Calculated properties

formula; method; result
ThN (110) (Fm-3m)/Zn2SnO4 (100) (Imma) [spinel (110)]; r²SCAN+rVV10; "minimum atom–atom distance between film and substrate 1.91 Å; interface dipole potential step ΔV -1.25 eV"
Sc5Si3 (0001) (P6_3/mcm)/C (111) (Fd-3m); r²SCAN+rVV10; minimum atom–atom distance between film and substrate 2.10 Å
Hf2Si (101) (I4/mcm)/AlInN2 (110) (Pmc2_1) [wurtzite (10-10)]; r²SCAN+rVV10; "minimum atom–atom distance between film and substrate 1.88 Å; interface dipole potential step ΔV -0.10 eV"
MoSi2 (001) (I4/mmm)/SrSiO3 (11-1) (C2/c); r²SCAN+rVV10; "minimum atom–atom distance between film and substrate 1.73 Å; interface dipole potential step ΔV 1.50 eV"
P63/mmc Nb4AlC3(0001) on R3m MoS2(0001); r²SCAN+rVV10; "minimum atom–atom distance between film and substrate 2.55 Å; interface dipole potential step ΔV -0.27 eV"
HfC (100) (Fm-3m)/Ta5B6 (010) (Cmmm); r²SCAN+rVV10; minimum atom–atom distance between film and substrate 2.20 Å
YB12 (100) (Fm-3m)/Sr2ZnN2 (001) (I4/mmm); r²SCAN+rVV10; "minimum atom–atom distance between film and substrate 1.43 Å; interface dipole potential step ΔV 4.21 eV"
ScB12 (110) (Fm-3m)/ZrTe (10-11) (P-6m2); r²SCAN+rVV10; "minimum atom–atom distance between film and substrate 2.29 Å; work function of ScB12 minus that of ZrTe 1.33 eV"
LaCu2 (10-11) (P6/mmm)/CrN (100) (Fm-3m); r²SCAN+rVV10; "minimum atom–atom distance between film and substrate 1.98 Å; interface dipole potential step ΔV -0.67 eV"
MoC (10-10) (P-6m2)/PbS (100) (Fm-3m); r²SCAN+rVV10; "minimum atom–atom distance between film and substrate 1.77 Å; interface dipole potential step ΔV 1.35 eV"
YPd3 (110) (Pm-3m)/BaTiO3 (11-20) (R3m); r²SCAN+rVV10; "minimum atom–atom distance between film and substrate 2.31 Å; interface dipole potential step ΔV -0.28 eV"
Ni2Ge (101) (Pnma)/CuRhO2 (10-14) (R-3m); r²SCAN+rVV10; minimum atom–atom distance between film and substrate 1.85 Å